Q: What does DFT (r2SCAN) give for a neutral interstitial H atom in SnGe4Se2Te3 in Cm, monoclinic (30-atom cell)?
A: The largest host-atom relaxation distance is 0.578 Å.

Q: What does r2SCAN+D3(BJ) give for a neutral native Te interstitial in ordered MoSe1.5Te0.5 in P3m1, trigonal (24-atom cell) (remark: doubtful: the cells may differ in a second way, such as a distortion that only some of them made, so their differences needn't come from the stated change)?
A: The largest host-atom relaxation distance is 1.256 Å.

Q: What does DFT (r2SCAN) give for a neutral O vacancy (site 2 of 4) in ordered Sn0.5Si0.5O2 in P21, monoclinic (24-atom cell)?
A: The largest host-atom relaxation distance is 0.580 Å.

Task: estimate the DFT-PBE result for a neutral Al interstitial in In2Ga3AlN6 in Cm (36-atom cell).
Answer: largest host-atom relaxation distance 1.026 Å

Task: estimate the DFT-PBE result for a neutral native Sn interstitial in CdZnSnGeO6 in R3, rhombohedral (40-atom cell).
Answer: largest host-atom relaxation distance 2.905 Å

Q: What does DFT-PBEsol give for a neutral interstitial H atom in NiP2O6 (nickel(II) metaphosphate) in P-31m, trigonal (27-atom cell) (remark: not the ground state)?
A: The largest host-atom relaxation distance is 0.126 Å.

Task: estimate the DFT-PBEsol result for a neutral Sr interstitial in SrCu2Sb2 in P4/nmm (30-atom cell).
Answer: largest host-atom relaxation distance 2.516 Å

Q: What does DFT (r2SCAN) give for a neutral native vanadium interstitial in body-centered cubic vanadium metal (32-atom cell)?
A: The largest host-atom relaxation distance is 0.530 Å.

Q: What does DFT-PBEsol give for a neutral interstitial C atom in intermetallic Sc6CdIn in P-6m2, hexagonal (24-atom cell)?
A: The largest host-atom relaxation distance is 0.064 Å.

Task: estimate the DFT-PBE result for a neutral Bi interstitial in LuBi2O4Cl in P4/mmm (32-atom cell).
Answer: largest host-atom relaxation distance 2.474 Å

Task: estimate the DFT-PBEsol result for a neutral interstitial F atom in CuAu-ordered GaAs0.5Sb0.5 in P-4m2, tetragonal (32-atom cell).
Answer: largest host-atom relaxation distance 0.164 Å

Q: What does DFT (r2SCAN) give for a neutral native N interstitial in indium gallium aluminum nitride In3GaAl2N6 in P1, triclinic (24-atom cell)?
A: The largest host-atom relaxation distance is 0.654 Å.

Task: estimate the DFT-PBEsol result for a neutral interstitial H atom in AlN (aluminium nitride) in F-43m, cubic (54-atom cell).
Answer: largest host-atom relaxation distance 0.144 Å

Task: estimate the DFT-PBE result for a neutral interstitial Li atom in YAlO3 (yttrium monoaluminate) in R3, rhombohedral (40-atom cell).
Answer: largest host-atom relaxation distance 0.213 Å

Q: What does DFT-PBE give for a neutral O vacancy (next to 1 Ta) in yttrium scandium tantalum oxide YScTa2O8 in P2, monoclinic (24-atom cell)?
A: The largest host-atom relaxation distance is 0.095 Å.

Task: estimate the DFT (r2SCAN) result for a neutral native Ge interstitial in melilite-type Ba2ZnGe2O7 (24-atom cell).
Answer: largest host-atom relaxation distance 1.454 Å

Q: What does DFT-PBE give for a neutral N interstitial in L12 ScPt3 in Pm-3m (32-atom cell)?
A: The largest host-atom relaxation distance is 0.130 Å.

Q: What does DFT-PBEsol give for a neutral Zn interstitial in Mg2CdZnO4 in P3m1 (32-atom cell)?
A: The largest host-atom relaxation distance is 1.260 Å.

Q: What does DFT-PBE give for a neutral Cu interstitial in ScCuOTe in Pmm2 (32-atom cell)?
A: The largest host-atom relaxation distance is 0.604 Å.

Q: What does DFT-PBE give for a neutral native In interstitial in spinel cadmium indium oxide (28-atom cell)?
A: The largest host-atom relaxation distance is 1.567 Å.

Task: estimate the DFT-PBE result for a neutral native Ag interstitial in ordered AgCl0.5Br0.5 in R-3m, rhombohedral (under -1.5% of biaxial strain in the (0001) plane ({111} on the underlying cubic axes), 28-atom cell).
Answer: largest host-atom relaxation distance 1.357 Å

Q: What does DFT (r2SCAN) give for a neutral interstitial F atom in Bi2GeO5 in Cmc21, orthorhombic (32-atom cell)?
A: The largest host-atom relaxation distance is 0.863 Å.

Task: estimate the DFT-PBE result for a neutral Li interstitial in wurtzite ZnSe in P63mc (36-atom cell).
Answer: largest host-atom relaxation distance 0.131 Å

Q: What does DFT-PBEsol give for a neutral interstitial Cu atom in wurtzite zinc monoxide (36-atom cell)?
A: The largest host-atom relaxation distance is 1.093 Å.